Computed values

| crystal | space group | functional | energy of formation [eV/atom] |
|---|---|---|---|
| AgSeS | R3m | DFT (r2SCAN) | -0.04 |